First-principles data

spinel cadmium indate in Fd-3m, +2.4% biaxial strain parallel to (001) by PBE → D_calc 6.534 g/cm^3, avg. NN distance rNN 2.206 Å, shortest In nearest-neighbour distance 2.198 Å, largest In–ligand distance in the first coordination shell 2.243 Å, lattice strain perpendicular to the (001) planes -3.129 %; vs experiment: unstrained CdIn2O4 (spinel, Fd-3m): density = 6.92 g/cm³ (powder)
BeCo in Pm-3m by PBE → D_calc 6.482 g/cm^3, avg. NN distance rNN 2.244 Å, unit-cell edge length a 2.592 Å, average of the 8 shortest interatomic distances from the Be site 2.244 Å; vs experiment: density = 6.307 g/cm³ (X-ray density), a = 2.611 Å (CsCl type (B2))
cubic zirconia by PBE → D_calc 6.104 g/cm^3, avg. NN distance rNN 2.216 Å, unit-cell edge length a 5.118 Å, shortest Zr–X distance (X any atom) 2.216 Å; vs experiment: density = 5.9 g/cm³ (cubic, stabilised with CaO), a = 5.08 Å (fluorite)
KTaSe3 in Pm-3m by PBE → D_calc 5.661 g/cm^3, avg. NN distance rNN 2.771 Å, unit-cell edge length a 5.118 Å, average of the 2 shortest interatomic distances from the Se site 2.559 Å
CdAuAlO4 in R3m by PBEsol → D_calc 7.679 g/cm^3, avg. NN distance rNN 2.005 Å, unit-cell edge length a 3.376 Å, lattice parameter c 26.31 Å, average of the 4 shortest interatomic distances from the Cd site 2.168 Å
Ba4MgCdSn2 in R-3m by PBE → D_calc 4.964 g/cm^3, avg. NN distance rNN 3.664 Å, unit-cell edge length a 6.022 Å, lattice parameter c 29.51 Å, average of the 8 shortest interatomic distances from the Mg site 3.708 Å
TiTa3O8 in P4/mmm by PBE → D_calc 9.643 g/cm^3, avg. NN distance rNN 2.113 Å, unit-cell edge length a 3.525 Å, lattice parameter c 9.960 Å, average of the 8 shortest interatomic distances from the Ti site 2.189 Å
Ti2NiSi in I-4m2 by PBEsol → D_calc 5.590 g/cm^3, avg. NN distance rNN 2.540 Å, unit-cell edge length a 3.592 Å, lattice parameter c 8.406 Å, average of the 12 shortest interatomic distances from the Ti site 2.689 Å